Crystal & Symmetry & Theory & Result \\
\hline
Pb2Si3C2Ge3 & R3m & DFT (PBE) & density of electronic states g(E) within roughly 0.2 eV on either side of the Fermi level 0.210 states/eV per atom \\
inverse perovskite Ba$_3$PbO & - & DFT (PBEsol) & B$_0$ 40 GPa \\